| formula | case | functional | remark | result |
|---|---|---|---|---|
| *Zr(CH₃)Cl₃ + *H → *ZrCl₃ + *CH₄ on ZrAl₃(110) (D0₂₃, Al-terminated) | - | RPBE//rev-vdW-DF2 | this method puts whole depositions too far uphill | energy of reaction with all species adsorbed separately -0.03 eV |
| the reaction N2H4* → NH2NH* + H* on Rh(111) precovered with 1.3 hfac per nm² | 1.57 nm² cell, hfac: hexafluoroacetylacetonate | r²SCAN+rVV10//rev-vdW-DF2 | not checked against measurements; the slab's lower magnetic state isn't used | energy of reaction with all species adsorbed separately -0.17 eV |
| the reaction Al(CH3CH(CH2)CH3)3* → Al(CH3CH(CH2)CH3)2* + CH3CH(CH2)CH3* on Al-terminated NiAl(100) | - | rev-vdW-DF2 | this method puts whole depositions too far uphill | energy of reaction with all species adsorbed separately -0.98 eV |
| dissociation of adsorbed SiHCl₂ into adsorbed SiHCl and Cl on the Si/Ti-terminated Ti₅Si₃(0001) surface | - | optB88-vdW//rev-vdW-DF2 | not checked against measurements; the program warned about an electronic state | energy of reaction with all species adsorbed separately -1.31 eV |
| step AlCl₃* + CuI* → AlCl₃I* + Cu* on θ-CuAl₂(101) terminated by Al/Cu | - | optB88-vdW//rev-vdW-DF2 | this method puts whole depositions too far uphill | energy of reaction with all species adsorbed separately 0.55 eV |
| CH₃CH₂I* decomposition to CH₃CHI* + H* over Ru(0001) in the presence of coadsorbed ethylcyclopentadienyl (EtCp) at 1.9 nm⁻² | cell cross-section 1.59 nm^2 | rev-vdW-DF2 | not checked against measurements | energy of reaction with all species adsorbed separately 1.48 eV |
| low-cristobalite SiO₂(101) carrying 4.9 single (Q³) SiOH groups per 100 Å² | reaction Zr-O-H* + TiCl4 → Zr-O-TiCl3* + HCl (next cycle's ligand exchange; following O-H* + ZrCl4 → O-ZrCl3* + HCl and then O-ZrCl3* + H2O → O-ZrCl2(OH)* + HCl and then O-ZrCl2(OH)* + H2O → O-ZrCl(OH)2* + HCl and then O-ZrCl(OH)2* + H2O → O-Zr(OH)3* + HCl; the grafted Zr is bonded to one O and one OH of the surface), slab area 1.63 nm² per cell | RPBE//r²SCAN+rVV10 | not checked against measurements; other bonds change too | energy of the separated products relative to the separated reactants 0.32 eV; relative energy of the adsorbed product state before desorption (separated reactants = 0) 0.58 eV; volatile by-product desorption energy -0.26 eV |
| HCOOH* dissociation to COOH* + H* on C₆H₆/Mo(110) with 1.7 C₆H₆ species/nm² | cell cross-section 1.75 nm^2 | rev-vdW-DF2 | not checked against measurements | energy of reaction with all species adsorbed separately -0.50 eV |
| elementary step Pt(CH₃)* + * → Pt(CH₂)* + H* on Pt(111) | - | optB88-vdW//rev-vdW-DF2 | this method puts whole depositions too far uphill | energy of reaction with all species adsorbed separately 0.11 eV |
| HI(ads) → H(ads) + I(ads) on NbSi₂(101̄2) (Si termination) with 5.2 I nm⁻² preadsorbed | cell cross-section 1.53 nm^2 | RPBE//rev-vdW-DF2 | not checked against measurements | energy of reaction with all species adsorbed separately -1.09 eV |
| bare (112̄0) face of AlN | reaction Zn(C2H5)2(g) → ZnC2H5* + C2H5* (dissociative adsorption; ZnC2H5 goes to the N atom and C2H5 to the Al atom) at two bonded surface atoms (bare Al and bare N), slab area 1.07 nm² per cell | r²SCAN+rVV10 | not checked against measurements; the path is probably at a poor site | reaction energy relative to the separated reactants -1.84 eV |
| HfF₄ surface with (100) orientation | ligand transfer F* + HCOOH → HCOO* + HF, which hands HCOO to a top Hf atom (originally bonded to 6 F), 1.52 nm^2 surface supercell | HSE06-D3(BJ)//r²SCAN+rVV10 | not checked against measurements; the product has a lower form | net reaction energy including product desorption, relative to the separated reactants 0.11 eV; ΔE_des of the gaseous product 1.01 eV |
| elementary step CH₃CH* + * → CH₂CH* + H* on Ir(100) | - | optB88-vdW//rev-vdW-DF2 | not checked against measurements | energy of reaction with all species adsorbed separately -0.34 eV |
| (2×1) Si(100) with one fluorine atom chemisorbed on each atom of the surface dimers | etch step F(g) → F (on the site's neighbour Si), with the surface's Si-Si parted (the first reaction of F• near the Si-Si back bond of (*Ge)(*Si)(*SiF)SiF; Ge in place of one of the site's Si neighbours), supercell cross-section 1.18 nm² | HSE06-D3(BJ)//r²SCAN+rVV10 with a ωB97M-V cluster correction | not checked against measurements | reaction energy from separated reactants to product -3.17 eV |
| otherwise adsorbate-free Ge(001)-(2×1) | reaction GaCl2* → GaCl* + Cl* (decomposition of an adsorbed fragment; the group's Cl moves to a surface Ge atom that is two bonds from its site, and its Ga atom bonds to a surface Ge atom that is two bonds from its site) at the two atoms of one dimer (Ge-GaCl2 and Ge-Cl), periodic surface cell, 2.56 nm² | rev-vdW-DF2//r²SCAN+rVV10 | not checked against measurements | reaction energy for forming the product at the most favorable site found -0.15 eV |
| the reaction CCHCHCC* → CHCC* + CHC* on Cu(111) | - | RPBE//rev-vdW-DF2 | not checked against measurements | energy of reaction with all species adsorbed separately 1.70 eV |
| clean w-ZnO(101̄0) | etch step *Zn + *OH + HBr(g) → *Zn-Br + H2O(g) (HBr turning OH into H2O; once the site has reacted with 1 HBr), supercell cross-section 1.34 nm² | r²SCAN+rVV10 | not checked against measurements | energy of the separated products relative to the separated reactants -0.35 eV |
| elementary step SiBr₂CH₃(ad) → CH₃(ad) + SiBr₂(ad) on HfSi(210) terminated by Si atoms (axis order b < c < a) | - | RPBE//rev-vdW-DF2 | not checked against measurements | energy of reaction with all species adsorbed separately 1.05 eV |
| step SiH₄* + Cl* → SiH₃* + HCl* on Si-terminated TaSi₂(101̄2) at a pre-existing Cl coverage of 9.2 per nm² | cell cross-section 1.53 nm^2 | rev-vdW-DF2 | not checked against measurements; the surface itself rearranges; an adsorbed state may be short-lived; the layer rearranges into a higher form than its reference, and a lower one may exist; the layer has a lower arrangement that the search missed; may include a further rebuilding of the surface; the layer is metastable | energy of reaction with all species adsorbed separately 0.78 eV |
| dissociation of adsorbed SiCl₂ into adsorbed SiCl and Cl on Mo/Si-terminated tetragonal MoSi₂(110) | - | RPBE//rev-vdW-DF2 | not checked against measurements | energy of reaction with all species adsorbed separately -0.35 eV |
| Hf₂Si₂O₅N₂ in the amorphous state | reaction Hf-O + H2 → Hf-H + H-O of one molecule with one Hf-O bond, 3 typical bonds, averaged | r²SCAN on r²SCAN+rVV10 geometries | the same calculation in r2SCAN+rVV10 missed its lab check on reaction energies; a learned potential made the glass; the search is unsure in glasses with a metal; at some sites the attacked bond doesn't fully break; at some sites the search may have missed a lower form | Δ_rE relative to the infinitely separated molecule and glass, negative if exoergic 1.88 eV |
| dissociation of adsorbed CH₃NC(CH₃)NCH₂ into adsorbed CH₃NC(CH₃)NCH and H on the Co/Si-terminated CoSi₂(110) surface | - | rev-vdW-DF2 | not checked against measurements | energy of reaction with all species adsorbed separately 0.51 eV |
| reaction Al(acac)I2* → Al(acac)I* + I* on Al-terminated Ni2Al3(10-11) | acac: acetylacetonate | rev-vdW-DF2 | this method puts whole depositions too far uphill | energy of reaction with all species adsorbed separately -0.65 eV |
| hydrogenated amorphous silicon carbide (SiC:H) with 42% H (modelled as Si40C44H60) | reaction Si-C + CH3OH → Si-OCH3 + H-C of one molecule with one Si-C bond, at one 1.86 Å bond picked as typical, with the attacked Si bonded to 1 H and 3 C, and the leaving C to 4 Si at angles of 95°, 104° and 109° to the bond | r²SCAN on r²SCAN+rVV10 geometries | the same calculation in r2SCAN+rVV10 missed its lab check on reaction energies; the glass is a bond-switching model | Δ_rE relative to the infinitely separated molecule and glass, negative if exoergic 1.59 eV |